| Compound | System | Theory | Remark | Result |
|---|---|---|---|---|
| α-quartz SiO2(0001), geminal silanol coverage 9.7 nm⁻² | reaction O-H* + Si2Cl6 → O-Si(SiCl3)Cl2* + HCl (first ligand exchange; SiCl3 = trichlorosilyl), lateral cell area of 1.44 nm² | RPBE//r2SCAN+rVV10 | not checked against measurements | ΔE_ads before reaction (negative if bound) 0.47 eV; ΔE_rxn from the separated reactants to the separated products 0.78 eV; best-site reaction energy including product desorption, from separated reactants to separated products (best of the sites found) 0.57 eV; reaction energy from separated reactants to adsorbed products, before desorption 0.81 eV; ΔE_des of the gaseous product -0.03 eV |
| bare monoclinic HfO2(-111) | Cl atom (bonded to 2 Hf of the surface) of reacted GeCl4 (split into Cl3Ge (on Hf and O) and Cl (on Hf)), coverage 0.76 per nm² | HSE06 ΔSCF on r2SCAN+rVV10 geometries | its lab check passed, but had no case like this; other products may be lower | BE(Cl 2p3/2) relative to E_vac of the surface prior to adsorption (single-line experimental calibration) 203.51 eV |